Calculated properties

[r2SCAN+rVV10] Lu-substituted wurtzite Ga0.75Sc0.25N (16.7% cation-site substitution), σ = 0, Ga28Sc12Lu8N48 SQS (one configuration), homogeneous P reversal, wurtzite → h-BN-like → inverted wurtzite (remark: not checked against measurements): switching barrier = 154.1 meV per formula unit, energy of the reversed state relative to the start, with the dopants left in place = -1.0 meV per formula unit, spontaneous polarization (half the charge switched along c) = 106.3 μC/cm²